Simulation summary

crystal, symmetry, case, method, length of lattice vector a [Å], cell parameter along the c axis [Å], ρ [g/cm³], mean nearest-neighbour distance [Å], d_min(Cd–first shell) [Å], d_max from Cd to its first coordination shell [Å]
CrCdSe2, #160, -1% uniaxial strain parallel to [11-20], PBEsol, 4.155, 20.67, 5.233, 2.515, 2.610, 2.641